At the r2SCAN level, the (0001) surface of NaTaS₂ [P-6m2] shows an ionization potential (IP) of 2.0 eV.

At the r2SCAN+rVV10 level, the (100) surface of Zn₅Te₄S [Imm2] shows an ionization potential (IP) of 5.6 eV.

According to r2SCAN, the (010) surface of monoclinic TbNbO₄ (remark: 4f levels left out) has an ionization potential (IP) of 7.7 eV.

According to r2SCAN, the (100) surface of AlRe₃O₁₂ [Ia-3] has an ionization potential (IP) of 7.2 eV.

At the r2SCAN level, the (110) surface of Ge₂ON₂ [Cmc2₁] shows an ionization potential (IP) of 6.8 eV.

According to r2SCAN, the (110) surface of TiGe₂O₆ [P4₂/mnm] has an ionization potential (IP) of 8.1 eV.

According to r2SCAN+rVV10, the (001) surface of Ca2(O2)Cl2 [C2/m] has an ionization potential (IP) of 7.7 eV.

According to r2SCAN, the (11-20) surface of LaAlF₆ [R-3m] has an ionization potential (IP) of 9.5 eV.

According to r2SCAN, the (100) surface of MgTiSb₂O₈ [Cmmm] has an ionization potential (IP) of 8.1 eV.

At the r2SCAN level, the (110) surface of B₂O₃ [Pbcn] shows an ionization potential (IP) of 8.2 eV.

According to r2SCAN+rVV10, the (010) surface of In2GaN3 [Cmc21] has an ionization potential (IP) of 5.5 eV.

According to r2SCAN+rVV10, the (110) surface of Cs3AsTe3 [C2/c] has an ionization potential (IP) of 4.1 eV.

At the r2SCAN level, the (100) surface of Zn2BiSb3 [P21/c] shows an ionization potential (IP) of 4.4 eV.

At the r2SCAN+U level, the (001) surface of TlV₃O₈ [P2₁/m] shows an ionization potential (IP) of 6.8 eV.

According to r2SCAN, the (001) surface of Cu₃TaTe₄ [P-42m] has an ionization potential (IP) of 4.6 eV.

According to r2SCAN+rVV10, the (0001) surface of Bi₂VTe₄ [R-3m] has an ionization potential (IP) of 4.6 eV.